Computed values

formula; symmetry; system; method; specific surface energy [J m⁻²]
Mo3N2 (1 5 0) surface; Immm, No. 71; -; r2SCAN; 1.92
Ti4WIr3 (3 1 4) surface; I4/mmm, No. 139; -; r2SCAN; 2.72
W31Cd (3 3 1) surface; Fm-3m, No. 225; -; r2SCAN; 3.58
CsSrH3 (2 1 0) surface; Pm-3m, No. 221; -; r²SCAN+rVV10; 0.52
BaNi2Cu3 (3 1 0) surface; Cmcm, No. 63; NSP calculation; RPBE; 0.80
Sr2ScNbO6 (0 0 1) surface; P21/c, No. 14; -; r2SCAN; 1.25
Dy2Fe14Al3; R-3m; (12-32) surface; r2SCAN; 1.95
InGe2Sb (1 1 4) surface; I-42d, No. 122; -; r²SCAN+rVV10; 0.72
baddeleyite-type tantalum oxynitride (1 1 1) surface; -; -; PBEsol; 1.53
Lu5Si3N; P63/mcm; (11-22) surface; r2SCAN; 1.36
Mg8HfPd40Sb7 (1 0 1) surface; I4/mmm, No. 139; -; r2SCAN; 1.25
Sr3AgSn3 (1 0 -1) surface; C2/m, No. 12; -; PBEsol; 0.63